Simulation summary

Q: What does r2SCAN give for In3N2As (space group P63mc, No. 186)?
A: The frequency of the lowest Γ-point optical mode (negative values denote imaginary frequencies) is 23.89 cm-1.

Task: estimate the r2SCAN result for ZnAl2ZrN4 (space group Pm, No. 6).
Answer: CBM effective mass 0.36 m_0

Task: estimate the PBEsol result for W3Mo3Al2C4 (space group P-3m1, No. 164).
Answer: mean density of states in a window of roughly ±0.4 eV centred on EF 0.666 states/eV per atom, Hill shear modulus 111.3 GPa, Hill Young's modulus EH 289.6 GPa, elastic tensor component C11 387.5 GPa, elastic tensor component C12 167.5 GPa and elastic tensor component C13 170.9 GPa

Task: estimate the HSE06 result for CaInVF6 (space group P312) (-1.5% uniaxial strain along [0001]) (remark: without LO-TO splitting).
Answer: highest-frequency Γ mode without LO–TO splitting 505 cm-1